DFT results

| formula | symmetry | case | method | remark | result |
|---|---|---|---|---|---|
| A-type La<sub>2</sub>O<sub>3</sub> | - | substitutional vanadium on the La site, net spin 0 μB at charge +2 and 1 μB at charge +1 | HISS | the host also self-traps holes; such barriers missed their lab check, and real ones can be far lower | classical capture barrier from the configuration-coordinate curves (hole capture at charge +1) 0.21 eV; Marcus capture barrier (hole capture at charge +1) 0.18 eV |
| CaF<sub>2</sub> | Fm-3m | substitutional O on the F site neighboring substitutional O on the F site, in its lowest form at each charge | DFT-HSE06 | the supercell may bias an open shell's anisotropy; not checked against measurements | slope of the formation energy with tensile biaxial strain in the (001) plane (charge +1, Fermi level at the valence band top, minimum over orientations) -107 meV/%; slope of the formation energy with tensile biaxial strain in the (001) plane (charge +1, Fermi level at the valence band top, maximum over orientations) -37 meV/%; slope of the formation energy with tensile strain under uniaxial stress along [110] (charge +1, Fermi level at the valence band top, minimum over orientations) -49 meV/%; slope of the formation energy with tensile strain under uniaxial stress along [110] (charge +1, Fermi level at the valence band top, maximum over orientations) -6 meV/% |